Crystal; Symmetry; System; Theory; Result
Ba2FeTaO6 (barium iron tantalate); P4/mmm; opposite spins on successive (100) layers; DFT-PBE; "lattice parameter c 8.061 angstrom; mass per unit volume 7.272 g/cm³; average distance from each atom to its closest neighbor 2.163 angstrom"
SnGeO4; Pnc2; -1.5% biaxial strain in the (001) plane; DFT-PBEsol; "strain energy 5.857 meV per atom; average in-plane stress (tensile positive) -5.589 GPa"